[rev-vdW-DF2//r2SCAN+rVV10] ZrCp(NMe2)3 adsorbed on 4H-SiC(0001), with one OH on each top Si atom, coverage 1.02 per nm², intact (remark: not checked against measurements; an idealized termination): adsorption energy, negative when adsorption is favourable = -0.67 eV
[r2SCAN molecular dynamics] adsorbate-free MgO(100), recoil ejection of O from the surface, kick along the outward normal to the O atom, which has 5 O-Mg bonds to the surface and is outermost, 1.41 nm² cell at 0 K (remark: not checked against measurements): estimated outward translational energy of the desorbed O atom after a recoil of 11.16 eV = 0.12 eV, estimated outward translational energy of the desorbed O atom after a recoil of 11.77 eV = 0.65 eV, estimated outward translational energy of the desorbed O atom after a recoil of 13.62 eV = 2.64 eV
[r2SCAN on r2SCAN+rVV10 geometries] pristine RuAl (110) facet, O atom (bonded to C, and to Ru of the surface; one of 2 alike) of intact adsorbed CoCp(CO)2, coverage 1.00 per nm²: ground-state QTAIM charge of O = -1.14 e, Bader charge on O in the core-hole state, including the charge of the hole = -0.76 e, increase in the adsorbate's Bader electron population with the core hole (an overestimate of the charge transfer) = 0.88
[DFT-r2SCAN] H interstitial in amorphous In-Ga-Zn-O (In:Ga:Zn = 3:1:1), 168-atom sample no. 6 (remark: a learned potential made the glass; the activation energy is too high, to judge by measurements): percolation threshold energy for long-range hopping above the most stable site, charge state +1 = 1.53 eV